First-principles data

* triclinic Cs4FeO3 (space group P-1, no. 2): HSE06 sizes of the largest moments within atomic spheres (Fe) 3.26 μB, sizes of the largest moments within atomic spheres (O) 0.13 μB
* monoclinic SnTe2Se6 (space group C2/m, no. 12): r2SCAN+rVV10 electrons per atom (filled shells, Se 4p) 4.4, band centre from the valence band top (filled shells, Se 4p) -2.58 eV
* monoclinic Na2RuCl6 (space group P21/c, no. 14): r2SCAN Neel temperature 3.7 K, mean field temperature 9.5 K, Curie Weiss temperature 3.1 K, magnon bandwidth 5.4 meV, fastest magnon speed 1.1 km/s
* rhombohedral Ba2Zn17 (space group R-3m, no. 166): r2SCAN plasma frequency 3.59 eV, rms Fermi velocity 5.12 ×10⁵ m/s, resistivity times mean free path 21.4 ×10⁻¹⁶ Ω m², lowest plasma frequency 3.57 eV, highest plasma frequency 3.62 eV, resistivity times mean free path along best axis 20.8 ×10⁻¹⁶ Ω m²
* Y2Co5Ga4 (space group Fmmm): r2SCAN magnetisation 0.32 T, spin polarisation at Fermi level 33 %
* orthorhombic Sc6Ag2Al (space group Immm, no. 71): r2SCAN nearest neighbours (Ag–Ag) 2.64 Å, nearest neighbours (Sc–Ag) 2.69 Å, nearest neighbours (Sc–Al) 2.94 Å
* monoclinic La2ScCrSe6 (space group P21/c, no. 14): r2SCAN nearest neighbours (Cr–Se) 2.53 Å, nearest neighbours (Sc–Se) 2.65 Å, nearest neighbours (La–Se) 2.98 Å
* orthorhombic ScZnSi (space group Pnma, no. 62): r2SCAN shear modulus 65.1 GPa, Young's modulus 161 GPa, Poisson ratio 0.24, density 4.65 g/cm³, hydrostatic bulk modulus 101 GPa, universal anisotropy index 0.22
* triclinic C7H8ClNO6 (space group P-1, no. 2): r2SCAN + spin-orbit coupling r2SCAN gap with the coupling 3.85 eV
* monoclinic CuAu3Al (space group C2/m, no. 12): r2SCAN reflectance (450 nm) 50 %, reflectance (550 nm) 67 %, reflectance (633 nm) 76 %, reflectance (650 nm) 77 %
* orthorhombic Ca2MgWN4 (space group Pmn21, no. 31): r2SCAN distance to the next valence band 0.00 eV
* tetragonal Ni6CuAl (space group P4/mmm, no. 123): r2SCAN unscreened plasma energy of free electrons 5.00 eV, least unscreened plasma energy over polarisations 4.78 eV, plasmonic quality −ε1/ε2 at 633 nm 0.52, sunlight absorbed by an opaque piece 30 %, daylight through a 10 nm film 23 %, width of hyperbolic range 0.00 eV
* orthorhombic La3YIn2 (space group Pmc21, no. 26): r2SCAN plasma frequency 1.54 eV, rms Fermi velocity 1.86 ×10⁵ m/s, resistivity times mean free path 42.1 ×10⁻¹⁶ Ω m², lowest plasma frequency 1.44 eV, highest plasma frequency 1.68 eV, resistivity times mean free path along best axis 37.8 ×10⁻¹⁶ Ω m²
* PbCu2(AsO4)(OH)3·2H2O (space group P21/c): r2SCAN+rVV10 effective density of valence states at 300 K 9.9e+20 per cm³, distance to the next valence band of its spin 0.00 eV
* Ti2NbPt9 (space group P4/mmm): r2SCAN volume 15.3 Å³ per atom
* filled skutterudite YbFe4P12: r2SCAN magnetisation 0.081 T, spin polarisation at Fermi level -73 %